Calculated properties

Al2NiMn in P4/mmm, no. 123 by GGA-PBEsol → calculated band gap 0.00 eV
Zn2Cu3Ta in P4/mmm, no. 123, neutral Zn vacancy, 24 atoms per supercell, pure elements as reference by GGA-PBEsol (remark: doubtful) → defect formation energy 1.64 eV